Computed values

Ni$_{2}$ZnCu [No. 225]; PBEsol; formation energy -0.13 eV per atom
TiCoBi [No. 216]; PBEsol; formation energy -0.36 eV per atom
Ga$_{2}$AlInO$_{6}$ [No. 146]; PBEsol; formation energy -2.15 eV per atom
H$_{16}$As$_{3}$PF$_{4}$ [No. 8]; LDA (remark: doubtful: it includes the strain energy of another functional's geometry); formation energy -0.57 eV per atom
Hf$_{2}$TiSe$_{6}$ [No. 12]; optB88-vdW; formation energy -1.36 eV per atom
L12 Co$_{3}$Al; MACE-MPA-0 (machine-learned potential); formation energy -0.18 eV per atom
Ga$_{3}$P$_{2}$As [No. 156]; rSCAN (remark: doubtful: it includes the strain energy of another functional's geometry); formation energy -0.49 eV per atom
Zn$_{3}$Sb$_{2}$P$_{4}$ [No. 215]; RPBE; formation energy 0.16 eV per atom
Cd$_{2}$P$_{3}$I [No. 15]; PET-OMat-S (machine-learned potential); formation energy -0.26 eV per atom
PbSnBi$_{2}$ [No. 156]; SevenNet-l3i5 (machine-learned potential) (remark: doubtful: it relaxed to a cell whose proportions differ from the given one's by over 8%); formation energy 0.10 eV per atom
CdIn$_{4}$As$_{4}$S [No. 160]; r²SCAN+D3(BJ) (remark: doubtful: it includes the strain energy of another functional's geometry); formation energy -0.44 eV per atom
ScInAlN$_{3}$ [No. 8]; PET-MAD-S 1.6+D3(BJ) (machine-learned potential); formation energy -1.15 eV per atom
BaCa$_{2}$PbO [No. 123]; SCAN (remark: doubtful: it includes the strain energy of another functional's geometry); formation energy -1.61 eV per atom
In$_{2}$GaPAs$_{2}$ [No. 156]; r²SCAN (remark: doubtful: it includes the strain energy of another functional's geometry); formation energy -0.39 eV per atom
Li$_{2}$Sb$_{2}$Se$_{3}$S [No. 1]; PBEsol; formation energy -0.67 eV per atom
Sn$_{2}$Ge$_{3}$Se$_{2}$Te$_{3}$ [No. 8]; PBE (remark: doubtful: it includes the strain energy of another functional's geometry); formation energy -0.19 eV per atom
antimony sulfobromide (SbSBr) [No. 62]; PBE+D3 (remark: doubtful: it includes the strain energy of another functional's geometry); formation energy -0.59 eV per atom
Mo$_{2}$SSe$_{3}$ [No. 12], two-dimensional structure, 1 layer thick; PBE+D3(BJ); formation energy -0.66 eV per atom
Ge$_{2}$Sb$_{2}$Se$_{3}$S$_{2}$ [No. 8]; LDA; formation energy -0.25 eV per atom
OsRuB$_{4}$ [No. 25]; PBEsol; formation energy -0.28 eV per atom
Al$_{4}$P$_{2}$AsSb [No. 8]; PBE+D4 (remark: doubtful: it includes the strain energy of another functional's geometry); formation energy -0.39 eV per atom
Ti$_{7}$NbC$_{4}$ [No. 160]; PBE; formation energy -0.68 eV per atom
Be3LaYAs4 [P-6m2]; PBEsol; formation energy -0.50 eV per atom
Si$_{5}$Ge$_{3}$ [No. 215]; PET-MAD-S 1.6 (machine-learned potential); formation energy 0.00 eV per atom
In$_{2}$TeSe, two-dimensional structure; LAK (remark: doubtful: it includes the strain energy of another functional's geometry); formation energy -0.58 eV per atom
In$_{4}$GaSb$_{5}$ [No. 119]; r²SCAN; formation energy -0.22 eV per atom
SnSiGe4C6 [Cm]; PET-OMAD-S (machine-learned potential); formation energy 0.38 eV per atom
YSc4N5 [I4/m]; PBEsol; formation energy -2.01 eV per atom
SnPb$_{2}$GeSe$_{2}$S$_{2}$ [No. 6]; PBEsol; formation energy -0.44 eV per atom
Ge2S3Se [R-3m]; PET-OMAD-S (machine-learned potential); formation energy -0.25 eV per atom
PtNiGeSi [P4mm]; PET-OMat-S (machine-learned potential); formation energy -0.36 eV per atom
MnInV$_{2}$O$_{8}$ [No. 12]; PBE (remark: doubtful: it includes the strain energy of another functional's geometry); formation energy -2.01 eV per atom